formula, symmetry, case, functional, longest distance from O to its first shell of neighbours [Å], mean transverse strain [%]
orthorhombic NdOCl, Cmme, "ε_[100] = +2%, uniaxial", DFT (PBE), 2.346, -0.656